Computed values

InAlPAs (Pm), +3% [010] uniaxial strain / r²SCAN / effective mass of electrons: 0.13 m_e
TaWTe4 (P-6m2) / rev-vdW-DF2 / DOS near EF (about ±0.2 eV): 0.545 states/eV per atom
Pt3PdGeSi3 (Pm), +1.5% isotropic strain within the (010) plane / PET-OMAD-S (machine-learned potential) / average volume per atom: 15.2 Å³/atom
Cd3S2Se (I-4m2) / LAK / calculated E_gap: 1.51 eV
CrAl3O6 (R3), at p = 6 GPa / PBE+U / magnetization M: 0.30 μB/atom
half-Heusler ErNiSb (F-43m) / PET-OMat-S (machine-learned potential) / enthalpy of formation: -0.90 eV per atom
Hf2ZrSnO8 (R3m) / GGA-PBE / effective mass of electrons: 1.18 m_e
TiBiI (P3m1), at 1 GPa / rVV10 / DOS near EF (about ±0.2 eV): 1.415 states/eV per atom / average vF: 1.409 10⁵ m/s
Ni4GeSi3 (P21/m) / GGA-PBEsol / average of the 10 shortest interatomic distances from the Ni site: 2.484 Å
Sb2Se3 (C2/m) / PET-OMat-S (machine-learned potential) (remark: doubtful: it includes the strain energy of another functional's geometry) / enthalpy of formation: -0.20 eV per atom [lab value: Sb2Se3 (Pnma): formation enthalpy = -127.7 kJ/mol (298 K)]
AlSc2Ga3N6 (P3m1), -2% [0001] uniaxial strain / GGA-PBEsol / calculated E_gap: 1.35 eV
InAlMgO4 (R3m), [11-20]–[0001] shear strain: +1.5% / MACE-MPA-0 (machine-learned potential) / strain energy per atom: 0.592 meV atom⁻¹ / shearing stress (τ): 1.092 GPa
NbSiC2 (P3m1), +1.6% isotropic strain within the (0001) plane / GGA-PBE / DOS near EF (about ±0.4 eV): 0.353 states/eV per atom / strain energy per atom: 7.041 meV atom⁻¹ / average in-plane normal stress (+ tensile, − compressive): 5.706 GPa
VF2 (P42/mnm), +1% biaxial strain in the (001) plane / PW91 (remark: without LO-TO splitting) / top zone-centre optical mode: 443 cm-1
FeCoPtNi (Pm) / EAM (force field) (remark: without LO-TO splitting) / top zone-centre optical mode: 292 cm-1
GeSiO4 (I-4), +1.5% biaxial strain in the (110) plane / HSE06@PBE / calculated E_gap: 6.28 eV